Task: estimate the r2SCAN+rVV10 result for C10H8N14Zn in P-1.
Answer: mean Bader charge (Zn) 1.34 e, mean Bader charge (C) 0.30 e, mean Bader charge (N) -0.37 e and mean Bader charge (H) 0.10 e

Q: What does r2SCAN+rVV10 shifted to the HSE06 gap give for InS₃Sb in C2/m?
A: The refractive index at 589 nm (at 39° from a) is 3.12, the refractive index at 589 nm (along b) is 3.61 and the refractive index at 589 nm (at 36° from c) is 3.83.

Task: estimate the r2SCAN+U result for CaCoSi2O6 in C2/c.
Answer: mean Bader basin volume (Ca) 11.7 Å³, mean Bader basin volume (Co) 9.0 Å³, mean Bader basin volume (Si) 2.8 Å³ and mean Bader basin volume (O) 14.2 Å³

Task: estimate the r2SCAN+U+rVV10 result for BaBr₈Cu₂Mn in C2/m.
Answer: quadrupole coupling size (Cu) 51.7 MHz, highest NQR line (Cu) 29.0 MHz, field gradient Vzz (Mn) -1.26 ×10²¹ V/m², field gradient's asymmetry (Mn) 0.11, quadrupole coupling size (Mn) 10.0 MHz and highest NQR line (Mn) 3.00 MHz

Task: estimate the r2SCAN result for AgF₆Zr in P1̄.
Answer: electrons per atom (filled shells, Ag 4d) 9.2, band centre from the valence band top (filled shells, Ag 4d) -2.17 eV, electrons per atom (filled shells, Zr 4d) 1.5, band centre from the valence band top (filled shells, Zr 4d) -3.82 eV, electrons per atom (filled shells, F 2p) 5.6 and band centre from the valence band top (filled shells, F 2p) -2.94 eV

Q: What does r2SCAN give for LaYPt10 in Pmmm?
A: The plasma frequency is 4.82 eV, the rms Fermi velocity is 5.01 ×10⁵ m/s, the resistivity times mean free path is 11.1 ×10⁻¹⁶ Ω m², the lowest plasma frequency is 4.16 eV, the highest plasma frequency is 5.90 eV and the resistivity times mean free path along best axis is 7.49 ×10⁻¹⁶ Ω m².

Q: What does r2SCAN give for La5Sn3C in P63/mcm?
A: The mean Bader basin volume (La) is 25.2 Å³, the mean Bader basin volume (Sn) is 43.2 Å³ and the mean Bader basin volume (C) is 19.6 Å³.

Q: What does r2SCAN+U give for ordered Rb₁.₅K₀.₅FeO₄ in P3̄m1?
A: The energy above hull is 77 meV/atom and the density is 3.47 g/cm³.

Q: What does r2SCAN give for Bi₆O₁₂W in R3̄?
A: The field gradient Vzz (Bi) is -31.2 ×10²¹ V/m², the field gradient's asymmetry (Bi) is 0.68, the quadrupole coupling size (Bi) is 319 MHz, the highest NQR line (Bi) is 51.1 MHz, the field gradient Vzz (W) is 0.88 ×10²¹ V/m² and the field gradient's asymmetry (W) is 0.00.

Task: estimate the r2SCAN+rVV10 shifted to the HSE06 gap result for K₃NdS₆Sm₂ in C2/m.
Answer: refractive index at 589 nm (perpendicular to the ab plane) 2.18, refractive index at 589 nm (along a) 2.33 and refractive index at 589 nm (along b) 2.33

Task: estimate the r2SCAN result for U2RuC2 in I4/mmm (remark: metallic, and in good metals electrons carry most of the heat).
Answer: bulk over shear modulus 3.55, longitudinal sound speed 4.32 km/s, transverse sound speed 1.95 km/s, mean sound speed 2.20 km/s, Debye temperature 267 K and minimum lattice thermal conductivity 0.76 W/(m K)

Task: estimate the r2SCAN+rVV10 shifted to the HSE06 gap result for AuBi₂K₂Rb₃ in R3̄m.
Answer: refractive index at long wavelengths 2.76, electronic permittivity 7.62, refractive index at 589 nm 4.27, birefringence at long wavelengths 0.716, birefringence at 589 nm 3.197 and onset of direct absorption at 1 per μm 1.46 eV